First-principles data

Within SG4, orthorhombic La3Zn2 in Immm is found to have a density of states within about 0.2 eV of the Fermi level of 1.192 states/eV per atom.

Within HISS, Ge in P-62m (remark: doubtful: differences from other cells or methods may come from unequal k-meshes, smearings or other settings) is found to have a density of states within about 0.2 eV of the Fermi level of 0.397 states/eV per atom.

Nb3Rh in Fm-3m was studied in HSEsol, where its density of states within about 0.2 eV of the Fermi level equals 0.475 states/eV per atom and its mean Fermi velocity equals 3.826 10⁵ m/s.

Within DFT-PBEsol, orthorhombic Sn3CSi2 in Imm2 is found to have a density of states within about 0.2 eV of the Fermi level of 0.281 states/eV per atom.